Computed values

Within ωB97M-V//r2SCAN+rVV10, a neutral Pb atom on Si's site in H-terminated Si(001)-(2×1) under −1.5% biaxial strain (2.29 nm² cell) (remark: r2SCAN+rVV10 missed its lab check) is found to have a segregation energy from the ninth atomic layer to the sixth atomic layer (negative if favourable) of -0.02 eV.